Simulation summary

Nb3CoC4 (niobium cobalt carbide) [Pm-3m] by r2SCAN meta-GGA (remark: doubtful: the cell and its end members may not have kept one structure) -> mixing enthalpy with respect to Fm-3m NbC and Fm-3m CoC 60.60 meV atom⁻¹